- In4SbAs3 (P-43m, no. 215): MACE-MPA-0 (machine-learned potential) formation energy -0.20 eV per atom
- LaTiSi2 (Pmn21, no. 31): PET-MAD-S 1.6 (machine-learned potential) formation energy -0.66 eV per atom
- W3MoSe4Te4 (Cm, no. 8): PBE+D3(BJ) formation energy -0.33 eV per atom
- SnGeS2Se2 (Pm, no. 6): vdW-DF-C09 (remark: doubtful: it includes the strain energy of another functional's geometry) formation energy -0.35 eV per atom
- V2TaNbO8 (Pm, no. 6): DFT (PBE) formation energy -2.59 eV per atom
- Li8PNH2 (I-4, no. 82): r2SCAN meta-GGA (remark: doubtful: it includes the strain energy of another functional's geometry) formation energy -0.48 eV per atom
- Mg2SnO2Se2 (Cm, no. 8): DFT (PBEsol) formation energy -1.40 eV per atom
- Zn3S2Se (Imm2): DFT (PBEsol) formation energy -0.77 eV per atom
- PtPdGeSi (P21/m, no. 11): DFT (PBE) (remark: doubtful: it includes the strain energy of another functional's geometry) formation energy -0.52 eV per atom
- InGaO3 (R-3, no. 148): DFT-LDA formation energy -2.13 eV per atom
- LiNiCdIn (F-43m, no. 216): DFT (PBE) formation energy -0.20 eV per atom
- In4GaAs2Sb3 (R3m, no. 160): DFT (PBE) (remark: doubtful: it includes the strain energy of another functional's geometry) formation energy -0.15 eV per atom